Simulation summary

crystal, case, method, remark, "infrared intensity (per cell, field normal to the surface) [km/mol]"
α-cristobalite SiO2(101) with 4.9 single silanols per nm², "band of the bend of CH bonded to two C and Hf (the 2nd highest in wavenumber of 6 such; one mode per cell) at the reacting site before the step O-Hf(C5H5)(NMe2)(OH)* + H2O → O-Hf(C5H5)(OH)2* + HNMe2 (earlier: HfCp(NMe2)3 binds at O-H and loses NMe2 as HNMe2, then H2O replaces the grafted group's NMe2 with OH, releasing HNMe2), 1.6 nm² cell", r2SCAN+rVV10, not checked against measurements, 0.1